Pt3Ni5 (R3m), (11-20) surface, 6.6 Å film | DFT (PBEsol) | total magnetic moment per atom 0.58 μB per atom
3R-copper indium oxide, Ru atom occupying a Cu lattice site, 1 of 7 replaced | AM05 (remark: doubtful: it includes the strain energy of another functional's geometry) | substitution energy E$_{sub}$ 2.80 eV
AlAsIn$_{2}$N$_{2}$ (Imm2), (100) facet, 3.7 Å thick layer | r2SCAN meta-GGA | average nearest-neighbor distance 1.979 Å | z$_{max}$ − z$_{min}$ of the slab's atomic positions 4.108 Å | minimum nearest-neighbour distance 1.781 Å
Cu$_{2}$MgSc (Fm$\bar{3}$m), (110) facet, 6.7 Å thick layer | optB88-vdW | WF 3.31 eV
IrLaNSi (P4/nmm), Al atom occupying a Si lattice site, 1 of 8 replaced | r2SCAN meta-GGA | unit-cell parameter a 4.030 Å | c 8.224 Å | mean distance between the dopant and the closest atom 1.841 Å | volumetric strain based on volume per atom 0.709 %
CdNa$_{2}$O$_{4}$Ti (I$\bar{4}$) | r²SCAN+D3(BJ)-ATM | ΔH$_{f}$ -2.27 eV per atom
Mg5La4Y (P4/mmm) | BLYP | DOS near E$_{F}$ (about ±0.2 eV) 1.079 states/eV per atom
Ga3Al4As2Sb5 (P1), Sn substituting for Al (site 3 of 4), 1 in 8 | r2SCAN meta-GGA | calculated max. energy gap near E$_{F}$ 0.778 eV | calculated energy of the lowest unoccupied state relative to the highest occupied state 0.000 eV
CuAl2-type dichromium boride | DFT (PBEsol) | DOS near E$_{F}$ (about ±0.2 eV) 0.863 states/eV per atom
CdSe$_{2}$Te$_{3}$Zn$_{4}$ (R3m) | PET-OMat-S (machine-learned potential) | Voigt–Reuss–Hill shear modulus 18.78 GPa | E$_{VRH}$ 49.24 GPa | single-crystal elastic constant C11 72.21 GPa | single-crystal elastic constant C12 28.78 GPa | single-crystal elastic constant C13 26.13 GPa | single-crystal elastic constant C33 85.38 GPa
LaIr4B4 (P42/n), neutral H interstitial, 36-atom cell | r2SCAN meta-GGA | largest displacement of a host atom 0.220 Å
Fe$_{10}$GaSn$_{5}$ (Immm) | DFT (PBEsol) (remark: doubtful: the cell and its end members may not have kept one structure) | alloy formation enthalpy from the Cmmm parent compounds Fe$_{5}$Ga$_{3}$ and Fe$_{5}$Sn$_{3}$ 0.596 meV atom⁻¹
AgPdSc (Cmcm), (001) facet, 10.7 Å thick layer | r2SCAN meta-GGA | DOS near E$_{F}$ (about ±0.2 eV) 0.577 states/eV per atom
scheelite-type yttrium vanadate, H atom occupying an O lattice site, 6.25% H doping | DFT (PBEsol) | calculated energy of the lowest unoccupied state relative to the highest occupied state 0.039 eV
GaGe$_{2}$Na$_{5}$ (P2$_{1}$/m), neutral missing Ge atom (7-fold site), vs. pure elements, 32 atoms/cell | r²SCAN+D3(BJ)-ATM (remark: doubtful: it includes the strain energy of another functional's geometry) | formation energy E$_{f}$ 1.76 eV
In$_{2}$SrY$_{3}$ (Pmc2$_{1}$), (110) facet, 4.7 Å thick layer | DFT (PBEsol) | γ$_{surf}$ 1.12 J m⁻²